Calculations on a surface Ti atom (bonded to 5 N; 0.2 Å below the surface's top heavy atom; one of 13 alike) of bare TiN(100) with r2SCAN+rVV10 yield a shortest bond length Ti-N of 2.00 Å and a longest bond length Ti-N of 2.12 Å.